Within r2SCAN-D4//ωB97X-D3(BJ), the gas-phase oxidative addition CuCp + CH3CH2I → Cu(C2H5)CpI (remark: the same calculation in ωB97M-V missed its lab check on transition metals' reaction enthalpies; a species has a lower, rearranged form) is found to have a ΔH_rxn at 298 K of -169.2 kJ mol⁻¹.
One H2O molecule in GeSe with an amorphous structure (at one cell's lowest site, centred 2.92 Å from the nearest atom of the undisturbed glass, closest contact H to Se 2.56 Å, at rest) was studied in r2SCAN+rVV10 (remark: a learned potential made the glass), where its 7th highest harmonic vibrational wavenumber of the guest in the rigid glass equals 180 cm-1, its 8th highest harmonic vibrational wavenumber of the guest in the rigid glass equals 150 cm-1 and its 9th highest harmonic vibrational wavenumber of the guest in the rigid glass equals 110 cm-1.
the SiH2Cl2* → SiHCl2* + H* step on Co/Si-terminated CoSi(100) carrying 1.3 preadsorbed N,N'-diisopropylacetamidinate (iPr-amd) ligands per nm² (1.56 nm² cell, iPr-amd: N,N'-diisopropylacetamidinate) was studied in r2SCAN+rVV10//rev-vdW-DF2 (remark: not checked against measurements; it may split as it lands; the slab's lower magnetic state isn't used), where its energy change of the surface reaction, each species adsorbed on its own equals -0.30 eV.
Within PBEsol, the band of the antisymmetric C-H stretch of CH2 bonded to C and N (mixed with the symmetric C-H stretch of CH3 bonded to C; the higher in wavenumber of 2 such; one mode per cell) at the reacting site before the step (O)2Hf(NEtMe)2* + H2O → (O)2Hf(NEtMe)(OH)* + HNEtMe (earlier: Hf(NEtMe)4 binds at O-H and loses NEtMe as HNEtMe, then the grafted group loses NEtMe as HNEtMe to another O-H) on amorphous SiO2 with 4.1 OH per nm² (1.5 nm² cell) (remark: one small patch, and a learned potential made the glass) is found to have a ⟨d⟩ of the stretching bonds of 1.110 Å.
Mg in solid solution in Mo3Al (Pm-3n, #223) (rich limits set by the pure elements or spontaneous vacancies, ignoring other compounds) was studied in PBEsol on r2SCAN geometries (remark: the same calculation in r2SCAN missed its lab check; this route is in doubt), where its equilibrium activation energy Q for diffusion via Mo vacancies in the Mo-rich limit, measured from its lowest-energy site equals 7.07 eV and its equilibrium Ea for Mo-vacancy-assisted diffusion from the ground-state site, Al-rich equals 5.77 eV.
Within optB86b-vdW on r2SCAN geometries, Re in solid solution in RuTi (Pm-3m, #221) (rich limits set by the pure elements or spontaneous vacancies, ignoring other compounds) (remark: the same calculation in r2SCAN missed its lab check; may not be converged with the cell's size; this route is in doubt) is found to have an equilibrium Ea for Ti-vacancy-assisted diffusion from the ground-state site, Ru-rich of 5.70 eV and an equilibrium activation energy Q for diffusion via Ti vacancies in the Ti-rich limit, measured from its lowest-energy site of 10.29 eV.
An S atom (in a molecule with no bond to the surface; bonded to H and C) of intact adsorbed PhSH on H/Ru(0001) (1 ML, fcc hollow) (coverage 0.99 per nm²) was studied in r2SCAN ΔSCF on r2SCAN+rVV10 geometries (remark: its lab check passed, but had no case like this; a charge-transfer final state, so the main line may lie higher), where its S 2p3/2 binding energy (referenced to the Fermi level, calibrated to one measured line) equals 163.33 eV.
the reaction [CH3][N]1[SiH2]2[N]([CH3])[C]12[CH3]* → cyclo[C(CH3)(NCH3)N(CH3)SiH2]* on Ni/Si-terminated NiSi(010) (axes b < a < c) was studied in optB88-vdW//rev-vdW-DF2 (remark: the same calculation in rev-vdW-DF2 missed its lab check; a bond is so stretched that an adsorbate may be little more than its pieces; further bonds break past the saddle; the top lies below the separated reactants or products), where its Ea from the adsorbed reactant equals 0.25 eV.